We ran r²SCAN+D3(BJ) on ordered Ti0.8Zr0.2SSe [P3m1] and found that its DOS within ~0.4 eV of EF is 0.264 states/eV per atom.

We ran PBEsol+SOC on YFeOSe2 [C2/m] and found that its DOS within ~0.4 eV of EF is 0.739 states/eV per atom, its maximum atom-resolved spin moment is 1.466 μ_B and its magnitude of the largest atomic orbital magnetic moment is 0.140 μ_B.

When YPdAuAg [F222] is calculated with DFT-PBEsol, the DOS within ~0.4 eV of EF is 0.408 states/eV per atom.

When MnRu2Al [R-3m] is calculated with DFT (LDA), the DOS within ~0.4 eV of EF is 0.500 states/eV per atom and the maximum atom-resolved spin moment is 2.382 μ_B.